Simulation summary

rhombohedral Ag2 Ca4 Ga1 Zn1 in R-3m
functional: GGA-PBEsol
calculated band gap: 0.0 eV

CsCl-type TiCo
functional: LDA (VWN)
calculated band gap: 0.0 eV
experimental value: band gap = 0 eV (a metal, no gap)

trigonal Ag3 Ca2 Mg1 in P-3m1
functional: HSE06 hybrid DFT
calculated band gap: 0.0 eV

MgYAlGe2 in P3m1, (11-20) surface, 4.2 Å film
functional: HISS
calculated band gap: 1.2 eV

tetragonal Pd1 Ta1 in P4/nmm
functional: DFT-LDA
calculated band gap: 0.0 eV

tetragonal Hf1 Mg8 Pb4 Zr3 in I4/mmm
functional: HSE06 hybrid DFT
calculated band gap: 0.0 eV

CaPdAuGa2 in P4/nmm
functional: HISS
calculated band gap: 0.0 eV

SrBi2O6 in P-31m
functional: r2SCAN meta-GGA
calculated band gap: 1.7 eV
experimental value: optical gap = 2.0 eV (diffuse reflectance)